Computed values

crystal; symmetry; functional; density [g/cm³]; energy above competing phases [meV/atom]; cohesive energy [eV/atom]; states at Fermi level [per eV per atom]
V5S9; C2; r²SCAN; 3.63; 30; 4.66; 0.22